1. Nb3Au2, (110) film, about 10 Å thick, with Ti for the outermost Nb: HSE06 total magnetic moment per atom 0.51 Bohr magnetons per atom
2. MnCo2Ni [P4/mmm]: r²SCAN (remark: doubtful: it relaxed to a cell whose proportions differ from the given one's by over 8%) total magnetic moment per atom 1.95 Bohr magnetons per atom